According to r2SCAN, Ca2Sc2Hf5Ni6Sn5Bi2Te2 (space group I-4m2) has a formation energy of -0.88 eV/atom.
According to r2SCANh, In6RuSi2O8 (space group Fm-3m) has a formation energy of -1.73 eV/atom.
According to r2SCAN+rVV10, Pb4PoTe3 (space group Pm-3m) has a formation energy of -0.45 eV/atom.
According to HSEsol, SrAs2Te8Se2 (space group C2221) has a formation energy of -0.23 eV/atom.
According to r2SCAN, the zinc beryllium telluride ZnBe3Te4 (space group Cm) has a formation energy of -0.48 eV/atom.
According to r2SCANh, Cu2ZnSiTe2S2 (space group C2) has a formation energy of -0.46 eV/atom.
At the r2SCAN level, the nickel manganese nitride NiMn2N3 (space group Immm) shows a formation energy of -0.30 eV/atom.
In experiments on Ti5O9 (P-1), the formation enthalpy is -4319.5 kJ/mol (298 K). According to r2SCAN+U, the titanium oxide Ti5O9 (space group P1) has a formation energy of -3.25 eV/atom.
According to r2SCAN, the lanthanum aluminum iodide La2AlI3 (space group P-3m1) has a formation energy of -1.41 eV/atom.
According to r2SCAN, the tantalum tungsten iron boride Ta2W2FeB4 (space group C2/m) has a formation energy of -0.58 eV/atom.
According to r2SCAN, Tc3H (space group R-3c) has a formation energy of -0.05 eV/atom.
According to r2SCAN, the niobium vanadium germanide Nb2VGe2 (space group P4/mbm) has a formation energy of -0.43 eV/atom.
According to r2SCAN+U, LiFe2CrV2O8 (space group Cm) has a formation energy of -2.19 eV/atom.
At the r2SCAN level, SrScInO4 (space group Pmc21) shows a formation energy of -2.94 eV/atom.
At the r2SCAN level, MgTi4GeN4 (space group P63/mmc) shows a formation energy of -1.55 eV/atom.
According to r2SCAN, Nb4CN2 (space group C2/m) has a formation energy of -0.92 eV/atom.
At the r2SCAN+rVV10 level, PtSi2S6 (space group P-31m) shows a formation energy of -0.64 eV/atom.
At the rev-vdW-DF2 level, GeSiBr (space group P-3m1) shows a formation energy of -0.28 eV/atom.
According to r2SCANh, ordered Cd0.5Zn0.5I2 (space group I-4) has a formation energy of -0.76 eV/atom.
At the r2SCAN level, Ca3As2O6 (space group P-1) shows a formation energy of -2.49 eV/atom.
According to r2SCAN, Ag4AsSe4Cl (space group P2_1) has a formation energy of -0.23 eV/atom.
According to PBEsol, Li19Cu2Zn3Si8 (space group P-4) has a formation energy of -0.28 eV/atom.
At the r2SCAN+U level, the potassium copper osmium oxide K2CuOsO6 (space group I4/mmm) shows a formation energy of -1.35 eV/atom.
At the r2SCAN+rVV10 level, InMoTe2Br (space group Pca2_1) shows a formation energy of -0.46 eV/atom.
At the r2SCAN level, InTaCl3 (space group R-3) shows a formation energy of -1.24 eV/atom.
Experiment gives LaAlO3 (R-3c) a formation enthalpy of -1801.6 kJ/mol (perovskite, 298 K). According to r2SCANh, rhombohedral lanthanum aluminum oxide (space group R-3c) has a formation energy of -3.65 eV/atom.
At the r2SCAN level, the beryllium palladium sulfide BePd2S3 (space group C2/m) shows a formation energy of -0.65 eV/atom.
At the r2SCAN level, divanadium pentasulfide (space group Fdd2) shows a formation energy of -0.63 eV/atom.
At the PBEsol level, the scandium titanium nitride Sc4TiN5 (space group I4/m) shows a formation energy of -2.05 eV/atom.
According to r2SCANh, Li2Ge2Te3 (space group R-3m) has a formation energy of -0.45 eV/atom.
According to PBEsol, the tantalum selenide Ta3Se2 (space group I4/mmm) has a formation energy of -0.53 eV/atom.
According to r2SCAN, the platinum aluminum oxide Pt3AlO6 (space group R3m) has a formation energy of -1.05 eV/atom.